Computed values

InGa [Cmmm, No. 65]
functional: PET-OMat-S (machine-learned potential)
mixing energy relative to In and Ga in the I4/mmm structure: 26.63 meV per atom